First-principles data

amorphous In-Ga-Zn-O (In:Ga:Zn = 2:2:1), O atom (bonded to 4 In at 2.05 to 2.33 Å), undefected host, quenched structure no. 6 | HSE06 on r²SCAN geometries (remark: such values missed their lab check; a learned potential made the glass) | ¹⁷O QCC (C_Q): 2.35 MHz
bare Ru(0001) surface, RuO4 adsorbed on a full inhibitor layer of pyridine (bound by pyridine → pyridine*; 2.5 per nm²), less one molecule per cell,, cell footprint 1.57 nm² | transition-state theory on optB88-vdW//r²SCAN+rVV10 (remark: not checked against measurements; with estimated vibrations) | Arrhenius activation energy of molecular desorption at 250 °C: 4.21 eV | log10 of the molecular desorption rate constant in s⁻¹ at 150 °C: -32.4 | log10 of the molecular desorption rate constant in s⁻¹ at 250 °C: -22.8 | log10 of the molecular desorption rate constant in s⁻¹ at 350 °C: -16.3
La_Pt defect in a free-standing 1T-PtSe₂ monolayer | hybrid DFT (HSE06) (remark: such sites, shapes and spins missed their lab check) | net spin polarization N_↑ − N_↓ in the -1 charge state: 0.0 μB | d_NN(La–Se), q = -1: 2.95 Å | Bader charge of La for the defect in charge state -1: 1.86 e
MeOH adsorbed on hydroxylated monoclinic ZrO2(-111), with 4.5 bridging OH per nm², non-dissociative adsorption, θ = 0.75 nm⁻² | RPBE-D3//r²SCAN+rVV10 (remark: not checked against measurements; a bond of the surface opens) | E_ads (negative for stable adsorption): -1.11 eV